Calculated properties

[rVV10] BSe in R-3m: cell volume per atom = 17 Å³/atom
[DFT-PBEsol] tetragonal AlIn2Zr in I4/mmm, No. 139: electron-phonon resistivity at 300 K = 12 μΩ cm
[PET-MAD-S 1.6 (machine-learned potential)] monoclinic BiPb2SbSe5 in Cm, No. 8: E_f = -0.5 eV/atom
[optB86b-vdW] alarsite (aluminum arsenate), +1.5% biaxial strain in the (0001) plane: calculated smallest direct gap = 4.353 eV
[DFT-HSE06] rhombohedral BaLa2Ni in R3m, No. 160: E_f = -0.1 eV/atom
[DFT-PBEsol] Rb2MgI4 in I4/mmm (remark: doubtful: two programs disagree under PBEsol): directionally averaged hole effective mass (harmonic mean) = 1.338 m₀
[r²SCAN+rVV10] h-BN in P63/mmc, +2.4% biaxial strain in the (0001) plane: calculated band-gap energy = 4.6 eV; vs experiment: unstrained BN (hexagonal, P63/mmc): band gap = 6.0 eV (direct)
[vdW-DF3-opt1] monoclinic Fe3La2Si6Y in C2/m, No. 12: average DOS within approximately ±0.4 eV of the Fermi level = 0.745 states/eV per atom